Calculated properties

r²SCAN+U gives SrMn3(P2O7)2 (space group P21/c) (at 600 K) a κ$_{lat}$ (a axis) of 1.6 W m-1 K-1, a κ$_{L}$ along b of 1.4 W m-1 K-1 and a κ$_{lat}$ (c axis) of 1.6 W m-1 K-1.
HSE06 predicts that KCd(CO3)F (space group P-6c2) has an electronic dielectric constant of 2.43, a refractive index of 1.56, a n$_{max}$ − n$_{min}$ of 0.124, a R (below E$_{g}$) of 0.048 and an optical polarizability of 7.80 Å³ per formula unit.
HSE06 + spin-orbit coupling predicts that holes in Cs$_{2}$PdF$_{6}$ (space group #225) (remark: The holes are so heavy that they may hop rather than move in bands, which the calculation assumes) has a thermoelectric power (TEP) at 900 K with doping of 1e+18 per cubic centimetre of 928 uV/K, a thermoelectric power (TEP) at 900 K with doping of 1e+19 per cubic centimetre of 730 uV/K, a thermoelectric power (TEP) at 900 K with doping of 1e+20 per cubic centimetre of 532 uV/K and a thermoelectric power (TEP) at 900 K with doping of 1e+21 per cubic centimetre of 332 uV/K.
r²SCAN gives Ba$_{3}$LaIrO$_{6}$ (space group #167) (remark: without LO-TO splitting) an ω$_{max}$(Γ) of 525 cm⁻¹.